Calculated properties

Calculations on gaseous AgCl(PH3)⁺ (doublet, cation of: chloro(phosphine)silver) with ωB97X-D3(BJ) yield a Hirshfeld charge on the Ag atom of 0.41 e, a Hirshfeld charge on the Cl atom of 0.22 e, a Hirshfeld charge on the phosphine ligand of 0.37 e, a Hirshfeld spin population on the Ag atom of 0.06, a Hirshfeld spin population on the Cl atom of 0.93 and a Hirshfeld spin population on the phosphine ligand of 0.00.